DFT results

Task: estimate the DFT (r2SCAN) result for Se at the bcc Mo Σ9 (114)[11̄0] symmetric tilt GB (substituting for Mo 2.1 Å from the boundary plane, one solute atom per 0.84 nm²) (remark: this method missed its lab check).
Answer: segregation energy relative to a substitutional site in bulk Mo (negative = favorable segregation) -1.15 eV